First-principles data

[r²SCAN] NbAu3Ni [C2/c]: E_form = -0.05 eV/atom
[SevenNet-l3i5 (machine-learned potential)] RuTlCsBr6 [F-43m]: E_form = -0.89 eV/atom
[HSE06] LiS [Fm-3m] (remark: doubtful: it includes the strain energy of another functional's geometry): E_form = -0.38 eV/atom
[MACE-MPA-0 (machine-learned potential)] Al5Ir2NiCo2 [P1], P1 configuration: E_form = -0.74 eV/atom
[LDA] TiZnCu2S2Se2 [Aem2] (remark: doubtful: it includes the strain energy of another functional's geometry): E_form = -0.66 eV/atom
[AM05] ordered Zn0.375Hg0.625Se0.5Te0.5 [Cm]: E_form = -0.28 eV/atom
[PBEsol] InGeTe2 [Fd-3m]: E_form = -0.17 eV/atom
[PET-OMat-S (machine-learned potential)] MnGe7SeTe7 [Cm]: E_form = -0.11 eV/atom
[r²SCAN] Hg2PbS2Se [Cmc21]: E_form = -0.28 eV/atom
[HSE06] RuNb2 [P-3m1] (remark: doubtful: it includes the strain energy of another functional's geometry): E_form = -0.38 eV/atom
[PBEsol] Cd2Ti6P [P-62m]: E_form = -0.32 eV/atom
[HSE06] MgSr4Ba [Amm2]: E_form = 0.06 eV/atom
[HSE06] La2PtAs2 [P63/mmc] (remark: doubtful: it includes the strain energy of another functional's geometry): E_form = -1.67 eV/atom
[HSE06] CdGeS2 [P4/mmm] (remark: doubtful: it includes the strain energy of another functional's geometry): E_form = -0.35 eV/atom
[r²SCAN+rVV10] IrCoTa [P63/mmc]: E_form = -0.43 eV/atom
[PET-MAD-S 1.6 (machine-learned potential)] XeF2 [Fm-3m] (remark: doubtful: it includes the strain energy of another functional's geometry): E_form = 0.29 eV/atom [measured: XeF2 (solid, I4/mmm): formation enthalpy = -164 kJ/mol (298 K)]
[PBEsol] In2SnBr2I4 [C2/m]: E_form = -0.63 eV/atom
[r²SCAN] V2CO [P63/mmc]: E_form = -1.36 eV/atom
[N12] FeAgClBr3 [P1] (remark: doubtful: it includes the strain energy of another functional's geometry): E_form = -0.42 eV/atom
[HSE06] RbKNaP [P63mc]: E_form = -0.27 eV/atom
[PBEsol] Ba2Zn2PBiO [Cm]: E_form = -1.10 eV/atom
[LDA] Pt9Nb2Mg [P4/mmm] (remark: doubtful: it includes the strain energy of another functional's geometry): E_form = -0.69 eV/atom
[LDA] Cs4Au2PBi [Amm2]: E_form = -0.52 eV/atom
[HSE06] ordered Hg0.5Mg0.5S0.25Te0.75 [Pmmm] (remark: doubtful: it includes the strain energy of another functional's geometry): E_form = -0.54 eV/atom